[DFT-HSE06] LiNbO2 [P63/mmc], Sn substituting for Nb, 1 in 8 (remark: doubtful: the step to a band edge, which was taken from another method's bands, may not hold here): computed occupied-unoccupied gap = 0.000 eV
[HSEsol] V3WRu2 intermetallic [Cmmm], (010) surface plane, thickness t = 19.1 Å: work function = 4.93 eV
[DFT-PBEsol] yttrium manganese arsenide (Y6MnAs2) [P31m], Ga_As, 1 out of 6: D(E) averaged from about 0.4 eV below to about 0.4 eV above EF = 0.923 states/eV per atom, spin polarisation of the electronic states near the Fermi level = 2.13 %, net spin magnetization integrated over the cell = 1.291 Bohr magnetons, highest spin magnetic moment among all atomic sites = 2.206 Bohr magnetons
[DFT-HSE06] iron silicide (Fe8Si) [I4/mmm], (100) surface plane, thickness t = 10.9 Å: net spin moment = 2.50 μ_B/atom
[DFT-PBEsol] LuS2 [P21/c] (remark: doubtful: the gap is so narrow that the bands may be crossed or inverted): computed band-gap energy = 0.12 eV
[DFT-HSE06] BrI2KSr [Cmcm]: unit cell dimension a = 4.771 Å, lattice parameter b = 15.57 Å, cell length c = 11.27 Å
[DFT-HSE06] yttrium oxide (Y3O) [R-3c], Cl_O, 1 out of 8 (remark: doubtful: it includes the strain energy of another functional's geometry): ΔE_sub = 2.98 eV
[DFT-r2SCAN] Mo2SSeTe2, V_Te^{0} (site 2 of 2) in a sheet, calculated in a cell of 36 atoms (remark: doubtful): E_vac − E_VBM = 5.33 eV
[DFT (LDA)] HfTaC2 [R-3m], neutral H interstitial, 28-atom cell: D(E) averaged from about 0.4 eV below to about 0.4 eV above EF = 0.270 states/eV per atom
[MACE-MPA-0 (machine-learned potential)] AlAsBaO8P [P3m1] (remark: doubtful: the cell and its end members may not have kept one structure): ΔE_mix vs. P-3m1 BaAlP2O8 and P-3m1 BaAlAs2O8 = 13.15 meV atom⁻¹
[PET-OMat-S+D3(BJ) (machine-learned potential)] indium gallium sulfide (In7GaS8) [Cm]: atomic volume = 25.4 Å3/atom
[optB88-vdW] Al4N3P [P3m1], (11-20) surface plane, thickness t = 6.5 Å (remark: doubtful: it includes the strain energy of another functional's geometry): surface energy = 1.14 J m⁻²
[PET-MAD-S 1.6 (machine-learned potential)] AsCu3S4 [P-43m], Bi_As, 1 out of 4: ΔE_sub = -0.06 eV
[SOGGA11] Pt7ZnCu [P312]: D(E) averaged from about 0.4 eV below to about 0.4 eV above EF = 0.868 states/eV per atom, ΔE_mix vs. P-31m Pt7Cu2 and P-31m Pt7Zn2 = -13.31 meV atom⁻¹
[DFT-r2SCAN] Co2PdNi [I-4m2], neutral Co vacancy (site 2 of 2), 32-atom cell, from the pure elements: energy of formation = 1.67 eV
[DFT-HSE06] N2OZr2 [C2/m], (010) surface plane, thickness t = 4.3 Å: computed band-gap energy = 3.50 eV